formula	space group	case	method	remark	result
V2W2O11	P-1	-	r2SCAN+U	-	total (electronic + ionic) dielectric constant 65.4
Y3InB	Pm-3m	no spin	r2SCAN meta-GGA	-	ΔEf -0.40 eV per atom
vacancy-ordered double perovskite Cs2TeBr6	Fm-3m	-	r2SCAN+rVV10	-	shear modulus 9 GPa; Young's modulus E 22 GPa
TiNbRu2	Fm-3m	-	PBEsol with the coupling to phonons	-	electronic specific heat coefficient γ 23.22 mJ/(mol K²)
Sc2S3	C2/m	temperature: 300	Boltzmann equation in r2SCAN	-	average lattice thermal conductivity at room temperature from the Boltzmann transport equation with r2SCAN 5.11 W/mK; lattice thermal conductivity along the least conductive direction at room temperature (r2SCAN) 2.61 W/mK; κL,max/κL,min (r2SCAN, 300 K) 3.1; r2SCAN average phonon linewidth-to-frequency ratio at room temperature 1.3 %; coherence fraction κC/(κP + κC) at room temperature from r2SCAN BTE calculations 8.16 %
AlSnAsO6(10-11) slab	P312	-	r2SCAN meta-GGA	may be polar	surface energy 1.54 J/m2
NiCo2(AsO4)2	P21/c	-	Boltzmann equation in the hybrid HSE06	-	fractional contribution of the wave-like channel to κph at room temperature (BTE, HSE06 force constants) 9.00 %; mean frequency-normalised phonon linewidth at room temperature from HSE06 Boltzmann transport 2.40 %
LaAlN2	P21/c	-	HSE06 hybrid DFT	without LO-TO splitting	highest optical phonon frequency at Γ 819 1/cm